First-principles data

bare AlN(10-10), surface Al atom (bonded to 3 N, and to Br of the adsorbate; 0.1 Å below the adsorbate-free surface's top heavy atom) beside intact adsorbed HBr, coverage 1.08 per nm² by r²SCAN+rVV10 (remark: at best metastable, as a reacted form is lower) -> d_min(Al–N) 1.78 Å, longest Al–N bond 1.86 Å, r(Al_surf–Br_ads) 2.62 Å
β-Si3N4(0001) with 6.0 NH2 and 6.0 NH per nm², Al atom (in AlCl2H5HfN3; bonded to 2 N and 2 Cl) of the adsorbed product of the step Hf-N-H* + AlCl3 → Hf-N-AlCl2* + HCl (earlier: HfCl4 binds at N-H and loses Cl as HCl, then NH3 replaces the grafted group's Cl with NH2, releasing HCl (three times)), coverage 0.67 per nm² by r²SCAN+rVV10 (remark: the product may have lower forms) -> d_min(Al–N) 1.81 Å, longest Al–N bond 1.91 Å, d_min(Al–Cl) 2.13 Å, longest Al–Cl bond 2.20 Å, height above the topmost non-hydrogen atom of the adsorbate-free surface 2.8 Å
gaseous tris(dimethylamido)aluminium dimer ([Al(NMe2)3]2), Al atom (bonded to 4 N; one of 2 alike), isolated gas-phase molecule by r²SCAN+rVV10 -> d_min(Al–N) 1.80 Å, longest Al–N bond 1.96 Å